First-principles data

In2(BF4)F in Pnnm / r²SCAN / net magnetic moment 0.00 μB/atom